CdI2-type magnesium iodide (P3̄m1), Mg_I (q = 0), 27-atom host supercell / r2SCANh (remark: doubtful) / net spin moment of the cell: 1 μB
B₄N₂PAs (P3m1) / PBE / elastic constant C33: 592.7 GPa / elastic constant C44: 139.9 GPa / Poisson's ratio (Hill average): 0.220 / Vickers hardness (empirical estimate): 20.34 GPa / longitudinal speed of sound in a polycrystal: 9.774 km/s / transverse speed of sound in a polycrystal: 5.857 km/s
HfTiS₄ (010) surface (Pc), 12.4 Å slab / r2SCAN (remark: doubtful: it includes the strain energy of another functional's geometry) / surface energy: 0.9 J/m²
WMo₂AlN₄ (010) surface (Cm), 7.7 Å slab / r2SCAN+SOC / calculated band gap: 0.0 eV
Bi2Sb2SeSTe4 (Cm), sheet, 2 layers / optB88-vdW (remark: doubtful) / ionization energy: 6.0 eV
Li2FeNiO4 (I-4m2) / LDA / lattice constant a: 3.923 Å / lattice constant c: 8.023 Å / density: 5.175 g/cm³ / mean distance to the nearest neighbour: 1.892 Å / shortest distance between two atoms: 1.849 Å
hexagonal zirconium ruthenium phosphide, As_P (next to 3 Ru and 6 Zr), 11.1% As-doped / PBE / density of states within about 0.4 eV of the Fermi level: 0.536 states/eV per atom
Hf₂TiSnO₈ (P2) / r2SCAN / volume: 13 Å³ per atom
CuPt-ordered Ga₂PAs (112̄0) surface, 5.9 Å slab / PBE+D3(BJ) / ionization energy: 5.1 eV
zinc-blende ZnS, P_S, 12.5% P-doped / r2SCAN / calculated widest gap near the Fermi level: 2.322 eV / calculated gap between filled and empty levels: 0.000 eV; vs expt.: undoped ZnS (sphalerite, F-43m): band gap = 3.6 eV
KEuAu₂Al₂ (Cm) / r2SCAN+D3(BJ) (remark: doubtful) / density of states within about 0.4 eV of the Fermi level: 0.756 states/eV per atom / spin polarisation near the Fermi level: 53.26 %
ZrSn3Se3S5 (P1) / r2SCAN+D3(BJ) / volume: 24 Å³ per atom
Pd2SiGe (Pmc21), (010) surface, 18.5 Å film / r2SCAN / work function: 4.3 eV
Fe₂AsPTe₆, 2D slab / RPBE (remark: doubtful: it includes the strain energy of another functional's geometry) / energy of mixing from FePTe3 and FeAsTe3 as such sheets: 4.460 meV/atom
niningerite (magnesium sulfide), (001) facet, 15.5 Å slab / LDA (remark: doubtful: it includes the strain energy of another functional's geometry) / surface energy: 0.6 J/m²
TiMoS4 (P-6m2), Re substituting for Mo, 1 in 4 / MACE-MPA-0 (machine-learned potential) (remark: doubtful: it includes the strain energy of another functional's geometry) / substitution energy: 1.4 eV
Ge₃SiO₈ (Cmmm), Bi_Ge (site 2 of 2), sublattice concentration 1/6 / PBEsol / calculated gap between filled and empty levels: 0.000 eV
HfZrCrN3 (P3m1), neutral H interstitial, 24-atom cell / PBE / density of states within about 0.4 eV of the Fermi level: 0.307 states/eV per atom / spin polarisation near the Fermi level: -13.76 % / net spin moment of the cell: 7.819 μB / largest spin moment on one atom: 2.101 μB
InGa2Sb3 (Cm), (010) surface, 6.7 Å film / PBE / electron affinity: 4.5 eV
Ga₂Al₂N₂AsP (P2), Sb_P, sublattice concentration 1/4 / PBE / substitution energy: 2.0 eV
Ge₂Sb₄SeSTe₆, 2D slab / PBEsol (remark: doubtful) / electron affinity: 4.1 eV
WNbS₃Te (P3m1), Ta_Nb, sublattice concentration 1/4 / r2SCAN+rVV10 (remark: doubtful) / density of states within about 0.4 eV of the Fermi level: 0.445 states/eV per atom
BaSrZrTiO₆ (F4̄3m) / SevenNet-0 (machine-learned potential) (remark: doubtful: the cell and its end members may not have kept one structure) / energy of mixing from Ba2ZrTiO6 and Sr2ZrTiO6 in the Fm-3m structure: 4.544 meV/atom
alpha-cristobalite silica (100) surface, 10.1 Å slab / PBEsol / mean distance to the nearest neighbour: 1.581 Å / distance between the film's outermost nuclei: 9.205 Å / shortest distance between two atoms: 1.527 Å